Simulation summary

crystal, symmetry, functional, remark, Ca3SiO–Ca3SiS mixing energy (Imma endmembers as reference) [meV/atom]
Ca6Si2SO, C2/m, MACE-MPA-0 (machine-learned potential), doubtful: the cell and its end members may not have kept one structure, 46.77